DFT results

formula  space group  case  theory  electronic density of states near the Fermi level (within about 0.4 eV) [states/eV per atom]
tetragonal Al3Co  P4_2/mnm  Al_Co^{0}, 32-site supercell  rMS-RPBEl  0.359
trigonal Sn2AsTe  P-3m1  -  DFT (LDA)  0.465